Task: estimate the rev-vdW-DF2 result for Al(N(CH3)2)2(MeCp) adsorbed on Al/Sc-terminated Al3Sc(111).
Answer: maximum Al-N bond length within the adsorbate 1.96 Å and C–N bond distance in the adsorbate 1.48 Å